Calculated properties

r2SCAN run on indium zinc oxide (amorphous, 1 In per 2 Zn), Zn atom (with a share of the trapped electrons; neighbours O at 1.96, 2.06 and 2.07 Å; nearest metal In at 2.62 Å; 2.63 Å from the defect) at interstitial H (charge -1; as a hydroxyl; nearest metals Zn at 2.3 Å, Zn at 2.6 Å, Zn at 2.6 Å, Zn at 2.6 Å and Zn at 2.7 Å) (remark: such values missed their lab check; a learned potential made the glass; it may ionize in a larger cell; metals trap two of the electrons, and in HSE06 such forms are almost never as stable as charge +1) finished: ⁶⁷Zn quadrupolar coupling constant C_Q = 22.9 MHz, EFG tensor asymmetry = 0.50